Compound	Symmetry	Case	Method	Result
Sn3Ge2C	I-4m2	+2% uniaxial strain along [001], other dimensions held	PET-OMAD-S (machine-learned potential)	softest optical mode frequency at q = 0 (negative if unstable) 43.48 1/cm
Al2ZnSiN4	I-42m	at the lattice parameters of ZnAl2GeN4	PBEsol	softest optical mode frequency at q = 0 (negative if unstable) 201.3 1/cm; ⟨ε∞⟩ 5.083; static refractive index n(0) averaged over directions 2.255; optical birefringence (extraordinary minus ordinary) -0.028